DFT results

compound, space group, system, functional, remark, result
diffusion of the pair of substitutional B and a vacancy on Si sites in bulk tetragonal WSi2, -, -, RPBE, the same calculation in r2SCAN missed its lab check, activation energy for migration 0.64 eV
tetragonal molybdenum disilicide, I4/mmm, Ga diffusing interstitially, DFT (r2SCAN), not checked against measurements, activation energy for migration within the (001) plane 0.46 eV; migration barrier in all three dimensions 2.83 eV
trigonal ditungsten carbide, P3̄1m, "vacancy-mediated K diffusion, on the W sublattice, in a pair with one W vacancy", RPBE on r2SCAN geometries, not checked against measurements; activation energies built on it missed their lab check, "migration barrier in all three dimensions 4.54 eV; highest transition-state energy among the impurity hops, referenced to the ground-state impurity–vacancy complex 4.54 eV"
diffusion of the pair of substitutional Cl and a vacancy on Al sites along the Σ5 (310)[001] symmetric tilt grain boundary in CsCl-type RhAl, -, -, RPBE, not checked against measurements, "barrier height for diffusive migration along [001] 1.43 eV; barrier height for diffusive migration along [13̄0] 4.26 eV; excess migration barrier over bulk for the easiest direction -0.57 eV; migration barrier in the easiest direction minus the bulk's, plus the segregation energy -2.78 eV"
Pt, Fm-3m, "Sn migration by the vacancy mechanism, path: the lowest for long-range travel, on Pt's site, paired with a vacancy of Pt", RPBE, -, migration energy barrier 1.20 eV
cubic nickel disilicide, Fm3̄m, "vacancy-mediated Ti diffusion, on the Ni sublattice, in a pair with one Ni vacancy", DFT (r2SCAN), not checked against measurements; an upper bound; activation energies built on it missed their lab check, "migration barrier in all three dimensions 2.20 eV; highest transition-state energy among the impurity hops, referenced to the ground-state impurity–vacancy complex 2.02 eV"
zinc-blende boron nitride, -, "diffusion of N-site C via N vacancies, path: the lowest for long-range travel, charge 0", DFT (PBEsol), not checked against measurements, "migration energy barrier 7.07 eV; volume of migration, defined as +∂E_m/∂p 3.8 Å3; rate of change of the diffusion barrier with equibiaxial tensile strain in the (001) plane, lowest value over orientations -318 meV/%; biaxial strain sensitivity of the activation energy for migration, (001) plane, tension positive, signed maximum over orientations 185 meV/%; lowest (signed) strain coefficient of the migration energy among orientations, under uniaxial tension along [110] -212 meV/%; highest change in migration barrier per unit tensile strain over all orientations, uniaxial stress along [110] 165 meV/%"
diffusion of the pair of substitutional Zn and a vacancy on Si sites along the coincidence interface of tetragonal MoSi2(110) with Ti-terminated TiN(111), -, "4:9 coincidence cell, rotation angle 0.1°, TiN strained by 0.9% and 0.6%", DFT (r2SCAN), this method missed its lab check; an idealized interface, barrier height for diffusive migration along [1̄11] 2.00 eV; in-plane diffusion barrier ⊥ [1̄11] 2.00 eV; excess migration barrier over bulk for the easiest direction 1.36 eV
orthorhombic titanium monosilicide, Pnma, "vacancy-mediated Fe diffusion, Ti-site substitution plus Ti vacancy, b < c < a cell convention", optB86b-vdW on r2SCAN geometries, not checked against measurements; activation energies built on it missed their lab check, "energy barrier for migration parallel to [010] 3.13 eV; E_m (3D), upper bound 3.59 eV; highest transition-state energy among the impurity hops, referenced to the ground-state impurity–vacancy complex 2.41 eV"
diffusion of the pair of substitutional S and a vacancy on Al sites along the coincidence interface of Al3Sc(111) with Ti-terminated TiN(111), -, "1:4 coincidence cell, rotation angle 0°, TiN strained by -3.4% and -3.4%", DFT (r2SCAN), this method missed its lab check; an idealized interface, "barrier height for diffusive migration along [101̄] 1.43 eV; barrier height for diffusive migration along [1̄21̄] 1.43 eV; excess migration barrier over bulk for the easiest direction 0.03 eV; migration barrier in the easiest direction minus the bulk's, plus the segregation energy -0.44 eV"
hexagonal palladium silicide, P6̄2m, Co diffusing interstitially, RPBE on r2SCAN geometries, "not checked against measurements; the whole cell distorts, so it may depend on the cell's size", "migration barrier in all three dimensions 1.47 eV; solution energy at the highest saddle point, relative to bulk Co 2.45 eV"
cubic OsAl, Pm3̄m, "vacancy-mediated Co diffusion, on the Os sublattice, in a pair with one Os vacancy", DFT (r2SCAN), not checked against measurements; an upper bound; activation energies built on it missed their lab check, "migration barrier in all three dimensions 2.76 eV; highest transition-state energy among the impurity hops, referenced to the ground-state impurity–vacancy complex 2.59 eV"
tetragonal TiTaN₂, I4₁/amd, "Cd diffusing interstitially, ordered alloy", DFT (r2SCAN), not checked against measurements, "energy barrier for migration parallel to [100] 1.45 eV; migration barrier in all three dimensions 1.92 eV; solution energy at the highest saddle point, relative to bulk Cd 13.11 eV; ΔE (true interstitial − most stable form, on a host atom's site) 0.64 eV; migration barrier for purely interstitial diffusion, without occupying a host lattice site 1.28 eV"
IrO2, P42/mnm, "K migration by the vacancy mechanism, on Ir's site, paired with a vacancy of Ir", DFT (r2SCAN), not checked against measurements; a structure wasn't relaxed in its final electronic state; an upper bound; activation energies built on it missed their lab check, "migration barrier in all three dimensions 4.93 eV; highest transition-state energy among the impurity hops, referenced to the ground-state impurity–vacancy complex 2.05 eV"
hexagonal hafnium diboride, P6/mmm, "vacancy-mediated Li diffusion, on the Hf sublattice, in a pair with one Hf vacancy", optB86b-vdW on r2SCAN geometries, not checked against measurements; activation energies built on it missed their lab check, "activation energy for migration within the (001) plane 4.86 eV; E_m (3D), upper bound 8.76 eV; highest transition-state energy among the impurity hops, referenced to the ground-state impurity–vacancy complex 1.45 eV"
TaSi2, P6222, V migration by the interstitial mechanism, optB86b-vdW on r2SCAN geometries, not checked against measurements, "migration barrier in all three dimensions 1.51 eV; solution energy at the highest saddle point, relative to bulk V 4.97 eV"
hexagonal hafnium, P6₃/mmc, Rh diffusing interstitially, optB86b-vdW on r2SCAN geometries, not checked against measurements; activation energies built on it missed their lab check, energy barrier for migration parallel to [010] 0.16 eV; activation energy for migration within the (001) plane 0.17 eV; migration barrier in all three dimensions 0.16 eV
diffusion of the pair of substitutional Sb and a vacancy on Si sites along the Σ11 (113)[1-10] symmetric tilt grain boundary in fluorite CoSi2, -, -, DFT (r2SCAN), not checked against measurements; a lower path may exist, "barrier height for diffusive migration along [11̄0] 2.66 eV; barrier height for diffusive migration along [332̄] 2.89 eV; excess migration barrier over bulk for the easiest direction 0.82 eV; migration barrier in the easiest direction minus the bulk's, plus the segregation energy -1.65 eV"
orthorhombic rhodium silicide, Pnma, "vacancy-mediated Ti diffusion, substitutional on the Rh site, paired with a Rh vacancy, b < a < c setting", DFT (r2SCAN), not checked against measurements; an upper bound; activation energies built on it missed their lab check, "energy barrier for migration parallel to [010] 2.88 eV; upper bound on the migration barrier within the (001) plane 3.08 eV; E_m (3D), upper bound 3.33 eV; highest transition-state energy among the impurity hops, referenced to the ground-state impurity–vacancy complex 2.82 eV"
migration of F interstitials along the (110) twin boundary in NiSi with the MnP structure, -, -, RPBE, not checked against measurements; a path might leave an antisite behind; some host atoms leave their sites in the lowest form, "barrier height for diffusive migration along [001] 1.03 eV; barrier height for diffusive migration along [11̄0] 1.03 eV; excess migration barrier over bulk for the easiest direction 0.43 eV; migration barrier in the easiest direction minus the bulk's, plus the segregation energy -0.42 eV"
trigonal Ni₂Al₃, P3̄m1, "vacancy-mediated Sn diffusion, on the Al sublattice, in a pair with one Al vacancy", PBEsol on r2SCAN geometries, not checked against measurements; an upper bound; activation energies built on it missed their lab check, "activation energy for migration within the (001) plane 1.20 eV; E_m (3D), upper bound 1.74 eV; highest transition-state energy among the impurity hops, referenced to the ground-state impurity–vacancy complex 0.84 eV"
diffusion of the pair of substitutional O and a vacancy on N sites along the Σ5 (210)[001] symmetric tilt grain boundary in rock-salt TiN, -, -, DFT (PBEsol), not checked against measurements, "barrier height for diffusive migration along [001] 2.40 eV; barrier height for diffusive migration along [12̄0] 2.91 eV; excess migration barrier over bulk for the easiest direction -0.96 eV; migration barrier in the easiest direction minus the bulk's, plus the segregation energy -1.33 eV"
diffusion of the interstitial N along the Σ7 (321)[-111] symmetric tilt grain boundary in CsCl-type NiAl, -, -, DFT (PBEsol), not checked against measurements, "barrier height for diffusive migration along [1̄11] 0.69 eV; barrier height for diffusive migration along [14̄5] 1.59 eV; excess migration barrier over bulk for the easiest direction 0.18 eV; migration barrier in the easiest direction minus the bulk's, plus the segregation energy -0.90 eV"
diffusion of the interstitial O along the coincidence interface of Si-terminated CoSi2(111) with Si-terminated 3C-SiC(111), -, "9:13 coincidence cell, rotation angle 13.9°, SiC strained by 1.5% and 1.5%", RPBE, the same calculation in r2SCAN missed its lab check; an idealized interface; some host atoms leave their sites in the lowest form, "barrier height for diffusive migration along [1̄01] 2.13 eV; barrier height for diffusive migration along [12̄1] 2.13 eV; excess migration barrier over bulk for the easiest direction 1.25 eV; migration barrier in the easiest direction minus the bulk's, plus the segregation energy -0.72 eV"
diffusion of the pair of substitutional Zn and a vacancy on Ru sites along the Σ5 (310)[001] symmetric tilt grain boundary in CsCl-type RuAl, -, -, DFT (PBEsol), not checked against measurements; a path might leave an antisite behind, "barrier height for diffusive migration along [13̄0] 4.25 eV; excess migration barrier over bulk for the easiest direction -0.73 eV; migration barrier in the easiest direction minus the bulk's, plus the segregation energy -2.17 eV"
Ni adatom on Ni/Si-terminated δ-Ni2Si(101), -, "unreconstructed surface, lowest-energy termination", DFT (PBEsol), the same calculation in r2SCAN missed its lab check on pure metals' adatoms; a lower path may exist; uses lower magnetic states in which it wasn't relaxed, "energy barrier to migration at right angles to [010] 1.51 eV; ΔE_f + ΔE_m for diffusive transport perpendicular to [010], stoichiometric crystal at 300 °C 2.16 eV"
hexagonal vanadium aluminum carbide, P6₃/mmc, "vacancy-mediated Fe diffusion, on the Al sublattice, in a pair with one Al vacancy", optB86b-vdW on r2SCAN geometries, not checked against measurements; activation energies built on it missed their lab check, "activation energy for migration within the (001) plane 0.90 eV; highest transition-state energy among the impurity hops, referenced to the ground-state impurity–vacancy complex 0.90 eV"
substitutional Mg–V_Al pair diffusion along the Σ3 (112)[11̄0] symmetric tilt grain boundary in CsCl-type IrAl, -, -, DFT (PBEsol), not checked against measurements, "barrier height for diffusive migration along [11̄0] 2.48 eV; barrier height for diffusive migration along [111̄] 3.30 eV; excess migration barrier over bulk for the easiest direction -0.30 eV; migration barrier in the easiest direction minus the bulk's, plus the segregation energy -0.03 eV"
orthorhombic titanium disilicide, Fddd, "vacancy-mediated Sb diffusion, on the Si sublattice, in a pair with one Si vacancy, cell setting with a < b < c", DFT (r2SCAN), not checked against measurements; activation energies built on it missed their lab check, "activation energy for migration within the (001) plane 0.94 eV; E_m (3D), upper bound 1.03 eV; highest transition-state energy among the impurity hops, referenced to the ground-state impurity–vacancy complex 0.74 eV"
tetragonal Nb₄N₃, I4/mmm, Ag diffusing interstitially, PBEsol on r2SCAN geometries, not checked against measurements, "activation energy for migration within the (001) plane 3.47 eV; E_m (3D), upper bound 4.23 eV; solution energy at the highest saddle point, relative to bulk Ag 9.10 eV"
cubic platinum dialuminide, Fm3̄m, "vacancy-mediated Cr diffusion, on the Al sublattice, in a pair with one Al vacancy", DFT (r2SCAN), not checked against measurements; activation energies built on it missed their lab check, "migration barrier in all three dimensions 1.01 eV; highest transition-state energy among the impurity hops, referenced to the ground-state impurity–vacancy complex 0.75 eV"
cubic zirconium nitride, Fm3̄m, "vacancy-mediated Cd diffusion, on the Zr sublattice, in a pair with one Zr vacancy", RPBE on r2SCAN geometries, not checked against measurements; activation energies built on it missed their lab check, "migration barrier in all three dimensions 3.73 eV; highest transition-state energy among the impurity hops, referenced to the ground-state impurity–vacancy complex 0.99 eV"